Calculated properties

According to GGA-PBE, Ag4Bi (Ccce) has a calculated E_g of 0.0 eV.